| crystal | symmetry | case | functional | remark | result |
|---|---|---|---|---|---|
| ZnYPO | R3̄m | +4.5% shear strain between [1-100] and [11-20] | r2SCAN+rVV10 | - | elastic strain energy 6.597 meV/atom; shear stress τ 2.883 GPa |
| hexagonal Mn3Ge | P63/mmc | +2.4% biaxial strain in the (11-20) plane, other dimensions held | PET-OMat-S (machine-learned potential) | - | elastic strain energy 2.985 meV/atom; mean in-plane normal stress in the tension-positive convention 2.087 GPa |
| CaRbCsCl₄ | I4mm | -1.2% biaxial strain in the (001) plane | PBEsol | - | elastic strain energy 1.450 meV/atom; mean in-plane normal stress in the tension-positive convention -0.595 GPa |
| Mg3ZnO4 | R-3m | -0.5% uniaxial strain along [0001] | r2SCAN | - | elastic strain energy 0.275 meV/atom; uniaxial stress (+ tensile, − compressive) -1.663 GPa |
| SnCdCu₂S₂Se₂ | C2 | +1.5% biaxial strain in the (001) plane | SOGGA | - | elastic strain energy 2.400 meV/atom; mean in-plane normal stress in the tension-positive convention 1.229 GPa |
| Nb₅TaS₆ | P3̄1m | +3% biaxial strain in the (0001) plane | r2SCAN | doubtful | elastic strain energy 24.15 meV/atom |
| AuLaSe₂ | Pnnm | -4.5% biaxial strain in the (010) plane | PET-OMat-S+D3(BJ) (machine-learned potential) | - | elastic strain energy 11.50 meV/atom; mean in-plane normal stress in the tension-positive convention -1.570 GPa |
| AlGa₂NP₂ | I4̄m2 | -3% uniaxial strain along [001] | PBEsol+D3(BJ) | - | elastic strain energy 4.682 meV/atom; uniaxial stress (+ tensile, − compressive) -2.809 GPa |
| bismuth oxysulfide (Bi₂O₂S) | P3̄m1 | +2% biaxial strain in the (0001) plane | PET-OMat-S (machine-learned potential) | - | elastic strain energy 5.882 meV/atom; mean in-plane normal stress in the tension-positive convention 2.537 GPa |
| Si₇C | Pmm2 | -2.4% uniaxial strain along [010] | r2SCAN | - | elastic strain energy 6.907 meV/atom; uniaxial stress (+ tensile, − compressive) -5.385 GPa |
| VNi | P21/m | +1.6% uniaxial strain along [010] | SevenNet-l3i5 (machine-learned potential) | - | elastic strain energy 1.718 meV/atom; uniaxial stress (+ tensile, − compressive) 2.944 GPa |
| Ag3TiF7 | R3m | +1% uniaxial strain along [11-20] | r2SCAN+rVV10 | - | elastic strain energy 0.202 meV/atom; uniaxial stress (+ tensile, − compressive) 0.498 GPa |
| Zn₂MgO₃ | P3m1 | +1% biaxial strain in the (0001) plane | PBEsol | - | elastic strain energy 1.713 meV/atom; mean in-plane normal stress in the tension-positive convention 2.490 GPa |
| Pb4CdSTe4 | R-3m | +1.6% biaxial strain in the (0001) plane, other dimensions held | LDA | - | elastic strain energy 5.673 meV/atom; mean in-plane normal stress in the tension-positive convention 1.819 GPa |
| Sn₂Pb₃S₄Se | R3m | +0.8% biaxial strain in the (0001) plane | r2SCAN | - | elastic strain energy 0.580 meV/atom; mean in-plane normal stress in the tension-positive convention 0.537 GPa |
| Zn₄Mg₃S₅Se₂ | R3m | +1.2% shear strain between [0001] and [11-20] | PBEsol | - | elastic strain energy 0.160 meV/atom; shear stress τ 0.201 GPa |
| zinc-blende Si₀.₅Ge₀.₅ | - | +0.75% uniaxial strain along [110] | WC | - | elastic strain energy 0.543 meV/atom; uniaxial stress (+ tensile, − compressive) 1.057 GPa |
| ScI3 | R-3 | -1.5% biaxial strain in the (0001) plane | LDA | - | elastic strain energy 2.438 meV/atom; mean in-plane normal stress in the tension-positive convention -0.749 GPa |
| GaBP2 | P-4m2 | +0.5% uniaxial strain along [001] | WC | - | elastic strain energy 0.225 meV/atom; uniaxial stress (+ tensile, − compressive) 0.937 GPa |
| KTaO3 | Pm-3m | +3.6% shear strain between [001] and [110] | BLYP | - | elastic strain energy 5.295 meV/atom; shear stress τ 3.539 GPa |
| ScInN2 | P4/nmm | -0.75% biaxial strain in the (001) plane | SevenNet-0 (machine-learned potential) | - | elastic strain energy 1.289 meV/atom; mean in-plane normal stress in the tension-positive convention -2.294 GPa |
| B3As2Sb | I-4m2 | -1% biaxial strain in the (001) plane | WC | - | elastic strain energy 2.729 meV/atom; mean in-plane normal stress in the tension-positive convention -2.817 GPa |
| In₄N₃As | P3m1 | -1.2% uniaxial strain along [0001] | PET-OMat-S (machine-learned potential) | - | elastic strain energy 0.963 meV/atom; uniaxial stress (+ tensile, − compressive) -1.392 GPa |
| CoVSi | F4̄3m | +2.4% biaxial strain in the (001) plane | PET-OMat-S (machine-learned potential) | - | elastic strain energy 15.49 meV/atom; mean in-plane normal stress in the tension-positive convention 7.714 GPa |